1. TiN(111) with θ(O) = 1 at the next N sites and θ(H) = 1/3 on top of the O, reaction O-H* + Ru(EtCp)2 → O-Ru(EtCp)* + EtCpH (Ru(EtCp)2 = bis(ethylcyclopentadienyl)ruthenium) at a full inhibitor layer of 3-hexyne (bound by hexyne + H* → C6H11*; 3.1 per nm²), less one molecule per cell,, surface cell area 1.62 nm², p = 10 Pa: transition-state theory on optB88-vdW//r2SCAN+rVV10 (remark: not checked against measurements; a higher saddle may lie on the way; no saddle was found; the products lie above the transition state; with estimated vibrations) log10 of the reaction probability per collision (250 °C) -16.0